First-principles data

wurtzite AlN (space group P63mc), Mn on Al's site, charge +2, spin 1, about C3v symmetry / r2SCAN on HSE06 geometries / combined contribution of all aluminum atoms to the net spin magnetisation: 0.09 electrons / combined contribution of all manganese atoms to the net spin magnetisation: 1.95 electrons / combined contribution of all nitrogen atoms to the net spin magnetisation: -0.04 electrons
adsorbed cyclo[CCHCH2CH2CHCHCHCH] on θ-phase CuAl2(101) with Al/Cu termination / rev-vdW-DF2 (remark: this method missed its lab check) / ΔE_f [CH4(g)/H2(g) reference]: 8.46 eV
cubic indium monophosphide (space group No. 216), P-site O, +1 charge state, T_d symmetry / RPBE at r2SCAN's lattice / average distance between the defect O and its 4 neighbouring In atoms in a supercell of 64 lattice sites sampled at a single k-point: 2.378 angstrom
amorphous oxide of Ga and Zn in the atomic ratio 1:1, O atom (neighbours Zn at 1.89 Å (which has 3 O), Zn at 1.91 Å (3 O), Zn at 1.95 Å (4 O), Zn at 2.13 Å (4 O); 2.73 Å from the defect) at an O vacancy (charge +2; the missing O was bonded to 1 Ga and 2 Zn; nearest metals Ga at 2.3 Å, Zn at 2.4 Å, Zn at 2.9 Å, Ga at 2.9 Å and Ga at 3.1 Å) / LAK ΔSCF on r2SCAN geometries (remark: not checked against measurements; a learned potential made the glass; without the cell's charged background, about 0.2 eV higher per unit of positive charge) / E_B(O 1s) − ⟨E_B(O 1s, defect-free film)⟩: 0.08 eV